NaScHfTiO6 (F-43m)
functional: DFT-r2SCAN
me*: 0.76 m₀

FePtNi6 (P4/mmm, No. 123), [110] axis strained uniaxially by +1%
functional: DFT-PBE
lattice constant a: 3.627 Å
cell parameter along the c axis: 7.128 Å
ρ_calc: 10.68 g/cm^3
mean nearest-neighbour distance: 2.504 Å
distance from iron to the closest atom in its first coordination shell: 2.488 Å
longest center-to-vertex distance in the Fe coordination polyhedron: 2.577 Å

MgNb2O6 (P4_2/mnm, No. 136), -1.5% (001) biaxial strain, out-of-plane dimension fixed
functional: DFT-PBEsol
remark: doubtful: the k-points may have missed a band edge, or a crossing of bands
me*: 1.26 m₀

CsNiAsO4 (Pna2_1, No. 33)
functional: PBE+U
E_f: -1.75 eV atom⁻¹

SiGe (P63/mmc)
functional: PET-OMat-S (machine-learned potential)
lowest zone-centre optic mode frequency (negative when imaginary): 64.75 cm⁻¹

Ba5Ge3H (I4/mcm, No. 140)
functional: PET-OMAD-S (machine-learned potential)
elastic modulus C44: 10.72 GPa
Poisson's ratio from the Hill-averaged bulk and shear moduli: 0.312
vL (polycrystal): 2.719 km s⁻¹
S-wave velocity of the polycrystalline material: 1.421 km s⁻¹
Debye temperature from elastic wave velocities: 148.9 K

trigonal Te (P3121), +2% biaxial strain in the (0001) plane
functional: PET-OMat-S (machine-learned potential)
E_strain: 1.480 meV per atom
mean biaxial stress (tension positive): 0.294 GPa

CaCdO2 (P4/mmm, No. 123), at the lattice parameters of CaCuO2
functional: MACE-MPA-0 (machine-learned potential)
remark: without LO-TO splitting
highest phonon wavenumber at q = 0 (without LO–TO splitting): 962 cm⁻¹

CuGaW2O8 (P2, No. 3)
functional: DFT-PBEsol
lattice constant a: 4.602 Å
cell length b: 5.636 Å
cell parameter along the c axis: 4.938 Å
ρ_calc: 8.155 g/cm^3
mean nearest-neighbour distance: 1.891 Å
angle between the a and c axes of the conventional cell: 90.72 °

Y2AlVO7 (Cm, No. 8), at the lattice parameters of Y2GaVO7
functional: DFT-PBE
calculated band gap: 2.64 eV

HfZrC2 (R-3m, No. 166), -2% (0001) biaxial strain
functional: DFT (LDA)
DOS near EF (about ±0.2 eV): 0.149 states/eV per atom
E_strain: 17.68 meV per atom
mean biaxial stress (tension positive): -11.55 GPa

WMoS4, two-dimensional (2D) nanosheet, +3% in-plane uniaxial strain perpendicular to the shortest lattice vector
functional: PET-OMat-S (machine-learned potential)
lowest zone-centre optic mode frequency (negative when imaginary): 139.2 cm⁻¹